Calculated properties

compound; symmetry; system; functional; result
tetragonal scheelite BiVO4; -; +1% strain applied along the [001] axis; r2SCAN; calculated energy band gap 2.45 eV
rhombohedral Cu3TaS3Te; R3m, no. 160; shear strain of +1.12% between the [0001] and [1-100] directions; GW (G₀W₀@HSE06); calculated energy band gap 2.78 eV
tetragonal ordered Sn0.375Ge0.625; I-42m, no. 121; -; GFN1-xTB (tight binding); volume 19.5 Å³ per atom
tetragonal ordered Cd0.25Zn0.75Se; P-4m2, no. 115; ε_biax = +0.75% in the (110) plane; PBEsol+U; "strain energy Es 0.556 meV atom⁻¹; mean biaxial stress (tension positive) 0.515 GPa"
trigonal NbSi4C5; P3m1, no. 156; -; r2SCAN+SOC; volume 11.1 Å³ per atom
tetragonal CdAl2GeN4; I-42m, no. 121; -; PET-OMat-S (machine-learned potential); heat of formation -0.69 eV/atom
trigonal ordered Sn0.375Ge0.375Si0.25; P3m1, no. 156; -; PBEsol; "single-crystal elastic constant C33 130.3 GPa; single-crystal elastic constant C44 30.05 GPa; Poisson's ratio (Hill) 0.257; Vickers hardness HV from an empirical formula 5.239 GPa; isotropic aggregate VP 4.611 km/s; aggregate shear-wave velocity VS 2.638 km/s"
Mg2Cd4S3Se3; P3m1; at 4.5 GPa; HSE06; calculated energy band gap 2.23 eV
tetragonal CaCuPtSi2; I-4m2, no. 119; ε_biax = -1.2% in the (001) plane; r2SCAN; lowest optical-branch frequency at the BZ center (negative for an imaginary mode) 107.3 cm-1
Th2N2ClF; R3m; -; PBEsol; volume 18.4 Å³ per atom
orthorhombic Nb2CuSi2; Immm, no. 71; -; MACE-MPA-0 (machine-learned potential); B0 217 GPa
rhombohedral ordered In0.6Ga0.2Al0.2N; R3m, no. 160; ε_biax = +1.5% in the (10-10) plane; r2SCAN; "c 42.35 angstrom; crystallographic density Dx 6.101 g cm⁻³; mean distance to the closest neighbouring atom 2.016 angstrom; minimum distance from Ga to its nearest neighbors 1.936 angstrom; first-shell Ga bond distance (max.) 2.052 angstrom; out-of-plane strain normal to (10-10) -1.199 %"